Within DFT-PBEsol, ordered In₀.₈Ga₀.₂Sb in Imm2 is found to have a K_0 of 44 GPa.

AuGaS₂ in I4̄2m was studied in SevenNet-l3i5 (machine-learned potential), where its K_0 equals 25 GPa.

RuPt in P4/mmm was studied in DFT-r2SCAN, where its K_0 equals 307 GPa.

Within MACE-MPA-0 (machine-learned potential), AgFeI₄ in I4̄ (remark: not the ground state) is found to have a K_0 of 6 GPa.

Within MACE-MPA-0 (machine-learned potential), Sn₄MgSe₂Te₃ in R3m is found to have a K_0 of 31 GPa.

Within DFT-PBEsol, Ca2Cu2Ge2C in C2/m is found to have a K_0 of 76 GPa.

NbFeNiSi₂ in I4̄m2 was studied in MACE-MPA-0 (machine-learned potential), where its K_0 equals 209 GPa.

ordered In₀.₂₅Al₀.₇₅As₀.₅Sb₀.₂₅P₀.₂₅ in Pm was studied in DFT-PBEsol, where its K_0 equals 64 GPa.

Ge7C in Pm was studied in DFT-PBEsol, where its K_0 equals 80 GPa.

Within PET-OMAD-S (machine-learned potential), Mg₂YAg in F4̄3m is found to have a K_0 of 52 GPa.

ZnSnSeO₆ in P312 was studied in DFT (LDA), where its K_0 equals 154 GPa.

ordered Cs₀.₇₅Rb₀.₂₅Br₂ in Cm was studied in PET-OMat-S+D3(BJ) (machine-learned potential), where its K_0 equals 10 GPa.

BeZn₃S₄ in P4̄3m was studied in PBEsol+D3(BJ), where its K_0 equals 88 GPa.

LiInS₂ in R3̄m was studied in DFT-PBEsol, where its K_0 equals 54 GPa.

Y₂LuF₃Br₆ in C2/m was studied in HSE06+D3(BJ), where its K_0 equals 27 GPa.

ordered MgS₀.₆Se₀.₂Te₀.₂ in Imm2 was studied in DFT-HSE06, where its K_0 equals 52 GPa.

SnFe₃Ge₂ in P6/mmm was studied in DFT-PBEsol, where its K_0 equals 163 GPa.

ordered InSi₀.₅Ge₀.₅O₃ in P31m was studied in DFT-PBEsol, where its K_0 equals 113 GPa.

Within GFN1-xTB (tight binding), SnGe₈Si₃ in Pmm2 is found to have a K_0 of 72 GPa.

Zr8Sn3Ge in I4mm was studied in DFT-PBEsol, where its K_0 equals 112 GPa.

LaSn₂ in I4₁/amd was studied in DFT-HSE06 (remark: doubtful: the cell is unstable against strain in DFT), where its K_0 equals 55 GPa.

AgAl₇ in P2/m was studied in EAM (force field), where its K_0 equals 87 GPa.

Within DFT (LDA), ordered Hg₀.₂₅Cd₀.₂₅Zn₀.₅Se in Pmm2 is found to have a K_0 of 63 GPa.

TaNb₂C₂ in Immm was studied in PET-MAD-S 1.6 (machine-learned potential), where its K_0 equals 205 GPa.

Zr₃Cu₄Ga₂ in P6̄2m was studied in DFT-PBEsol, where its K_0 equals 140 GPa.

Mo₂W₅ in R3̄m was studied in PET-OMAD-S (machine-learned potential), where its K_0 equals 286 GPa.

GaCoF₆ in R3̄ was studied in MACE-MPA-0 (machine-learned potential), where its K_0 equals 43 GPa.

La₂YGe in P4/mmm was studied in DFT-HSE06, where its K_0 equals 47 GPa.

ZrGaAl₂ in I4/mmm was studied in PET-OMat-S (machine-learned potential), where its K_0 equals 104 GPa.

Within EAM (force field), TiAlMoNi in Cmm2 (remark: doubtful: the cell is unstable against strain in DFT) is found to have a K_0 of 116 GPa.

Within DFT-r2SCAN, GeNb₃C₃Sn in Amm2 is found to have a K_0 of 131 GPa.

RbKLiTiOF5 in Imm2 was studied in DFT-PBEsol, where its K_0 equals 46 GPa.